slab model of the tetragonal ZrO$_{2}$ (112) surface (P42/nmc, free-standing, 8 cation layers), indexed on a 3.6 × 3.6 × 5.2 Å cell, with 3 HCl taken up on each face per 37 Å² cell by r2SCAN+rVV10 (remark: not checked against measurements; it may have no barrier to the lower form; sensitive to the arrangement of H; only metastable; the k-mesh can miss a band edge) -> ionisation energy (mean of both faces) 8.20 eV, electron affinity averaged over both surfaces 4.10 eV, calculated band gap E$_{g}$ (counting any surface states) 4.1 eV
slab model of the orthorhombic Pca21 HfO$_{2}$ (001) surface (free-standing, 6 cation layers), polar axis c, with 1 × (OH⁻ added on the positive face and H⁺ added on the negative face) per 26 Å² cell by r2SCAN+rVV10 (remark: not checked against measurements; sensitive to the arrangement of H; the k-mesh can miss a band edge) -> surface ionization energy at the positive end of the polarization 6.49 eV, ionization energy (IE) at the face with negative polarization charge 6.39 eV, electron affinity (EA) on the face with positive polarisation charge 2.52 eV, depth of the conduction band minimum below the vacuum level of the negative polar face 2.41 eV, calculated band gap E$_{g}$ (counting any surface states) 4.0 eV
unsupported (001) nanosheet comprising 6 cationic layers of m-Hf$_{0.5}$Zr$_{0.5}$O$_{2}$ (P21/c), Hf and Zr in alternate planes, 1×2 cell, bare by one-shot HSE06 on r2SCAN+rVV10 orbitals and geometries (remark: not checked against measurements; the k-mesh can miss a band edge) -> ionisation energy (mean of both faces) 8.68 eV, electron affinity averaged over both surfaces 3.05 eV, calculated band gap E$_{g}$ (counting any surface states) 5.6 eV
isolated TiO$_{2}$(001) slab of 2 cation layers cleaved from bulk anatase (I41/amd), bare by one-shot HSE06 on r2SCAN+rVV10 orbitals and geometries (remark: this method missed its lab check; the k-mesh can miss a band edge) -> bulk-referenced ionization potential (average of the two surfaces) 7.34 eV